Computed values

NaGa4 [I4/mmm]
functional: MS-B86bl
enthalpy of formation: -0.17 eV atom⁻¹

silver(II) hexafluoroantimonate (AgSb2F12) [P-1]
functional: DFT (LDA)
remark: doubtful: it includes the strain energy of another functional's geometry
enthalpy of formation: -2.20 eV atom⁻¹

NaKTe [P-62m]
functional: PBEsol+D3
remark: doubtful: it includes the strain energy of another functional's geometry
enthalpy of formation: -0.84 eV atom⁻¹

CsBaBr3 [Pnma]
functional: PET-OMat-S (machine-learned potential)
enthalpy of formation: -2.20 eV atom⁻¹

Pb6S2TeSe3 [Cm]
functional: PET-OMat-S (machine-learned potential)
enthalpy of formation: -0.53 eV atom⁻¹

Mg3Zn3S2Te2Se2 [Cm]
functional: DFT-HSE06
enthalpy of formation: -1.02 eV atom⁻¹

Nb3VO10 [Pm]
functional: rVV10
enthalpy of formation: -2.73 eV atom⁻¹

YRu2AsSi [I4mm]
functional: DFT-r2SCAN
enthalpy of formation: -0.95 eV atom⁻¹

CaH4Se2Br2 [C2/m]
functional: vdW-DF-cx
enthalpy of formation: -0.78 eV atom⁻¹

ordered Hf0.25Zr0.75H2 [I4/mmm]
functional: DFT-r2SCAN
enthalpy of formation: -0.62 eV atom⁻¹

TaCuNi [P63/mmc]
functional: DFT-r2SCAN
enthalpy of formation: -0.06 eV atom⁻¹

CoRhAg2Te8 [C2/m]
functional: DFT-r2SCAN
enthalpy of formation: -0.16 eV atom⁻¹

ScZr3Al2 [P-4m2]
functional: DFT-r2SCAN
enthalpy of formation: -0.26 eV atom⁻¹

SrAlPdGe2 [I-4m2]
functional: DFT-r2SCAN
enthalpy of formation: -0.63 eV atom⁻¹

Ni6CoSb [P-6m2]
functional: SevenNet-l3i5 (machine-learned potential)
enthalpy of formation: -0.05 eV atom⁻¹

CsTaO3 [R-3]
functional: DFT-r2SCAN
enthalpy of formation: -2.82 eV atom⁻¹

ordered Zn0.5Hg0.5Se [P3m1]
functional: SevenNet-l3i5 (machine-learned potential)
enthalpy of formation: -0.43 eV atom⁻¹

Ti3TaN [Pm-3m]
functional: DFT-HSE06
remark: doubtful: it includes the strain energy of another functional's geometry
enthalpy of formation: -0.82 eV atom⁻¹

BeZnS2 [Pmc21]
functional: DFT-r2SCAN
enthalpy of formation: -1.09 eV atom⁻¹

Co6Zn3SiGe2 [Cmmm]
functional: DFT-r2SCAN
enthalpy of formation: -0.06 eV atom⁻¹

HfZrSe2Te2 [P-3m1]
functional: r2SCAN+rVV10
remark: doubtful: it includes the strain energy of another functional's geometry
enthalpy of formation: -1.29 eV atom⁻¹

LaLiZn2Al [Imm2]
functional: DFT (LDA)
remark: doubtful: it includes the strain energy of another functional's geometry
enthalpy of formation: -0.21 eV atom⁻¹

ordered Si0.5Ge0.375Sn0.125 [P3m1]
functional: SCAN
enthalpy of formation: 0.10 eV atom⁻¹

CsYIn2I4Br2 [P1]
functional: DFT (LDA)
enthalpy of formation: -1.47 eV atom⁻¹

Zn7Se6Te [Imm2]
functional: DFT-HSE06
enthalpy of formation: -0.83 eV atom⁻¹

LuCu4Ga [Cmmm]
functional: r2SCAN+SOC
enthalpy of formation: -0.30 eV atom⁻¹

Sn2OF2 [C2/m]
functional: vdW-DF
enthalpy of formation: -2.05 eV atom⁻¹

Cu2InGaS4 [I-42m]
functional: r2SCAN+D3(BJ)-ATM
enthalpy of formation: -0.73 eV atom⁻¹

MgCuAs [P63/mmc]
functional: DFT-r2SCAN
enthalpy of formation: -0.36 eV atom⁻¹

Hf2CN [Pmmn]
functional: DFT-PBEsol
enthalpy of formation: -1.51 eV atom⁻¹

Ti2CO [R3m]
functional: DFT-HSE06
enthalpy of formation: -1.85 eV atom⁻¹

Rb2Cs2Zn4As3P [Cm]
functional: DFT-HSE06
enthalpy of formation: -0.51 eV atom⁻¹